{"compound": "Ca₂Si₃S", "space_group": "R-3m", "system": "element: S", "method": "DFT-r2SCAN", "field gradient Vzz at S [10²¹ V/m²]": 1.55, "asymmetry η of the gradient at S": 0.00, "quadrupole coupling of ³³S [MHz]": 2.61, "quadrupole resonance frequency of ³³S [MHz]": 1.30}
{"compound": "Na₄PbTi₃(CN₂)₈", "space_group": "R-3m", "method": "DFT-r2SCAN", "remark": "the magnetic order is undecided", "net magnetic moment [μB per atom]": 0.06}
{"compound": "CoSc₂ZrO₆", "space_group": "I4/mmm", "method": "r2SCAN+U", "net magnetic moment [μB per atom]": 0.00}
{"compound": "HfTi2Cr3Ge3", "space_group": "Pnma", "system": "(010) surface", "method": "DFT-r2SCAN", "surface energy [J/m²]": 1.89}
{"compound": "Al₂VO₄", "space_group": "Imma", "method": "r2SCAN+U", "largest atomic moment [μB]": 2.13, "magnetisation [T]": 0.00, "lead of parallel spins over the best other order [meV per magnetic atom]": -229}
{"compound": "La5PtGa3P", "space_group": "Imm2", "method": "DFT-r2SCAN", "density [g/cm³]": 6.77, "energy above competing phases [meV/atom]": 53, "cohesive energy [eV/atom]": 4.70, "states at Fermi level [per eV per atom]": 0.80}
{"compound": "Ti₃CrCo₄Si₄", "space_group": "Pmc2₁", "method": "DFT-r2SCAN", "shear modulus [GPa]": 113, "Young's modulus [GPa]": 281}
{"compound": "InZr₃N₅", "space_group": "Cm", "method": "DFT-r2SCAN", "theoretical least direct gap [eV]": 2.62}
{"compound": "TiCrAs", "space_group": "P-62m", "method": "DFT-PBEsol", "density [g/cm³]": 7.11, "energy above competing phases [meV/atom]": -2, "states at Fermi level [per eV per atom]": 0.56}
{"compound": "Ba₄Ni₂ScRuO₁₂", "space_group": "R3m", "method": "r2SCAN+U", "density [g/cm³]": 6.24, "energy above competing phases [meV/atom]": 19}
{"compound": "LiTlCd₂FeS₄", "space_group": "P3m1", "method": "DFT-r2SCAN", "density [g/cm³]": 4.98, "cohesive energy [eV/atom]": 3.20}
{"compound": "Cs₆Ba₂CaI₁₂", "space_group": "R-3", "method": "DFT-HSE06", "theoretical band gap [eV]": 4.68}